DFT results

[GGA-PBEsol] TeSe₃O₁₂ (space group P2, No. 3): calculated energy gap = 1.02 eV